Calculated properties

With optPBE-vdW, we obtain for Ge replacing Al (site 2 of 2) in rhombohedral Al₂B₄N₅As [R3, No. 146] (on 1 of 8 sublattice sites) a total spin magnetic moment of the cell of 0.999 μB and a largest atomic spin magnetic moment of 0.068 μB.
With HSE06, we obtain for a neutral O interstitial in trigonal Ba₃FeSn₂O₉ [P3̄m1, No. 164] (30 atoms per supercell) a total spin magnetic moment of the cell of 8 μB.
Calculations on Bi replacing Mo in hexagonal W₂MoTe₆ [P6̄m2, No. 187] (on 1 of 4 sublattice sites) with rVV10 (remark: doubtful: the moment doesn't fit the electron count, so bands are partly filled on this k-mesh) yield a total spin magnetic moment of the cell of 1.262 μB and a largest atomic spin magnetic moment of 0.251 μB.
Calculations on P replacing S (next to 3 In and 1 Mg) in rhombohedral MgMnIn₄S₈ [R3m, No. 160] (on 1 of 16 sublattice sites) with r2SCAN (remark: not the ground state) yield a total spin magnetic moment of the cell of 9.001 μB and a largest atomic spin magnetic moment of 4.325 μB.
Calculations on a neutral Cd vacancy (site 1 of 6) in Cd8S5SeTe2 [Pmm2] (32-atom cell) with r2SCAN+D4 (remark: doubtful: the moment doesn't fit the electron count, so bands are partly filled on this k-mesh) yield a total spin magnetic moment of the cell of 0.728 μB and a largest atomic spin magnetic moment of 0.179 μB.
With LDA, we obtain for P substituting for O (site 1 of 2) in NaMn3O6 [C2/m] (1 in 18) a total spin magnetic moment of the cell of 25 μB and a largest atomic spin magnetic moment of 2.961 μB.
With LDA, we obtain for a neutral vacant Ga site (site 1 of 4) in trigonal Ga₂AlAs₃ [P3m1, No. 156] (36 atoms per supercell) a total spin magnetic moment of the cell of 1 μB and a largest atomic spin magnetic moment of 0.115 μB.
Calculations on Co replacing Pt in 1T-platinum disulfide [P3̄m1, No. 164] (16.7% Co doping) with TASK (remark: doubtful) yield a total spin magnetic moment of the cell of 0.115 μB and a largest atomic spin magnetic moment of 0.009 μB.
With PBEsol, we obtain for Cu substituting for Zn (site 5 of 6) in Cd2Zn6S5Te3 [P3m1] (1 in 18) (remark: doubtful) a total spin magnetic moment of the cell of 0.120 μB and a largest atomic spin magnetic moment of 0.019 μB.
Calculations on a neutral Ca interstitial in rhombohedral calcium iodide [R3̄m, No. 166] (36 atoms per supercell) with r2SCAN+D3(BJ) (remark: doubtful) yield a total spin magnetic moment of the cell of 0.171 μB and a largest atomic spin magnetic moment of 0.025 μB.
Calculations on P replacing Se (2-fold site) in orthorhombic Na₂ZnGe₂Se₆ [Fmmm, No. 69] (on 1 of 24 sublattice sites) with PBEsol (remark: doubtful: the moment doesn't fit the electron count, so bands are partly filled on this k-mesh) yield a total spin magnetic moment of the cell of 0.899 μB and a largest atomic spin magnetic moment of 0.324 μB.
With MVS, we obtain for As replacing Ge in orthorhombic copper germanate (on 1 of 8 sublattice sites) (remark: not the ground state; doubtful: the moment doesn't fit the electron count, so bands are partly filled on this k-mesh) a total spin magnetic moment of the cell of 4.001 μB and a largest atomic spin magnetic moment of 0.597 μB.